First-principles data

compound	system	theory	remark	result
2H-WSe₂ (space group P63/mmc) with Br replacing 1.56% of the Se atoms (5.0×10²⁰ cm⁻³)	bulk layered crystal, periodic array of neutral dopants, at the undoped r2SCAN+rVV10 lattice, no spin-orbit coupling	LAK on r2SCAN+rVV10 geometries	not checked against measurements	rigid-band Fermi level above the CBM of the pristine host at the same electron density 0.133 eV; electronic density of states at EF from the undoped band structure, rigidly filled with the same number of conduction electrons 6e+21 per eV per cm³
Zn₂SnO₄ (P₄₁₂₂) with Al at 1.5×10²¹ cm⁻³ on 6.25% of Zn sites	periodic array of neutral dopants, site beside 6 O, at the undoped r2SCAN lattice, site symmetry 2, no spin-orbit coupling	r²SCAN	not checked against measurements	Fermi energy above the conduction band edge for jellium doping of the pure host to the same electron density 1.388 eV
Zn2SnO4 (P4122) with Ta on 12.5% of the Sn sites (1.5×10²¹ cm⁻³)	periodic array of neutral dopants, at the undoped r2SCAN lattice, no spin-orbit coupling	TASK on r2SCAN geometries	not checked against measurements	εF − εc 1.176 eV
O-substituted InN (P63mc, N-site dopant fraction 2.78%, dopant density 8.9×10²⁰ cm⁻³)	periodic array of neutral dopants, at the undoped r2SCAN lattice, no spin-orbit coupling	r²SCAN	not checked against measurements	Fermi energy above the conduction band edge for jellium doping of the pure host to the same electron density 1.585 eV
Bi-doped Si₃Ge (P-4m2, 1.04% of Si sites substituted, 3.8×10²⁰ cm⁻³)	ordered alloy, periodic array of neutral dopants, site beside 2 Si and 2 Ge, at the undoped r2SCAN lattice, site symmetry mm2, no spin-orbit coupling	r²SCAN	not checked against measurements; another form is close in energy, and other methods may prefer it; the sampled k-points may miss some valleys	Fermi energy above the conduction band edge for jellium doping of the pure host to the same electron density 0.298 eV
Sc-doped InGaZnO₄ (R3m, 6.25% of Zn sites, 7.7×10²⁰ cm⁻³)	crystal with Ga and Zn in separate layers, periodic array of neutral dopants, at the undoped r2SCAN lattice, no spin-orbit coupling	r²SCAN	not checked against measurements	Fermi energy above the conduction band edge for jellium doping of the pure host to the same electron density 1.003 eV
sulfur-doped GaSb (F-43m) with a dopant concentration of 5.5×10²⁰ atoms/cm³ (3.12% of the antimony replaced)	periodic array of neutral dopants, at the undoped r2SCAN+rVV10 lattice, no spin-orbit coupling	TASK on r2SCAN geometries	not checked against measurements	rigid-band Fermi level above the CBM of the pristine host at the same electron density 0.546 eV; electronic density of states at EF from the undoped band structure, rigidly filled with the same number of conduction electrons 2.8e+21 per eV per cm³
GaSb (F-43m) with Sn on 3.12% of the Ga sites (5.5×10²⁰ cm⁻³)	periodic array of neutral dopants, at the undoped r2SCAN+rVV10 lattice, no spin-orbit coupling	LAK on r2SCAN geometries	not checked against measurements; the sampled k-points may miss some valleys	εF − εc 0.436 eV